Computed values

Q: What does transition-state theory on rev-vdW-DF2//r²SCAN+rVV10 give for the reaction O-[C6H15Si]* + Hf(NMe2)4 → O-Hf(NMe2)3* + [C6H15Si]NMe2 (Hf(NMe2)4 = tetrakis(dimethylamido)hafnium) at a full inhibitor layer of butyl(dimethylamino)dimethylsilane (bound by SiMe2(nBu)(NMe2) + H* → SiC6H15* + C2H7N; 2.5 per nm²) on OH-terminated amorphous HfO2 (6.7 OH nm⁻²) (1.19 nm² surface unit cell, gas-phase pressure of 10 Pa) (remark: not checked against measurements; from a constrained structure, not a true saddle; one patch of a glass that a learned potential made; with estimated vibrations)?
A: The decadic logarithm of the rate coefficient in s⁻¹ for reaction out of the adsorbed state at 250 °C is -35.8.

Q: What does transition-state theory on r²SCAN+rVV10 give for the reaction RuO4 → RuO3* + O* at a full inhibitor layer of acetic acid (bound by AcOH → C2H3O2* + ½ H2; 5.6 per nm²), less one molecule per cell, on bare TiN(100) slab (1.78 nm² surface unit cell, gas-phase pressure of 10 Pa) (remark: not checked against measurements; an unconfirmed saddle; its electronic state is in doubt; with estimated vibrations)?
A: The Arrhenius activation energy of the reaction from the adsorbed state at 250 °C is 0.81 eV, the log₁₀ of the Arrhenius prefactor for the surface reaction starting from the adsorbed state, in s⁻¹, at 250 °C is 13.2, the decadic logarithm of the rate coefficient in s⁻¹ for reaction out of the adsorbed state at 250 °C is 5.4, the log10 of the backward rate constant (s⁻¹) at 250 °C is 12.3 and the log10 of the one-way (forward) rate per site in s⁻¹ at 250 °C, with no reverse reaction is 4.2.